Computed values

When Ca3MgSr2Ba6 in Imm2 is calculated with DFT-r2SCAN, the bulk elastic modulus is 11 GPa.
When Ge2SSe3 in C2 is calculated with DFT-PBEsol, the bulk elastic modulus is 19 GPa.
When Zr4B2TeSe in P-6m2 is calculated with DFT-PBEsol, the bulk elastic modulus is 135 GPa.
We ran SevenNet-0 (machine-learned potential) on Zr4Au3In in P4/mmm and found that its bulk elastic modulus is 116 GPa.